crystal  case  method  remark  total magnetic moment per dopant [Bohr magnetons]  on-site magnetic moment of cerium [Bohr magnetons]  magnetization on the sites adjacent to Ce [Bohr magnetons]
InGaZnO₄:Ce (R3m, 25% substitution on the In site, [Ce] = 3.1×10²¹ cm⁻³)  layered Ga/Zn ordering, periodically repeated neutral impurities, r2SCAN lattice of the pure host crystal, spin-orbit coupling not included  DFT (r2SCAN)  not checked against measurements; dopant states pin the Fermi level, so the carrier count is an estimate  0.79  0.73  -0.04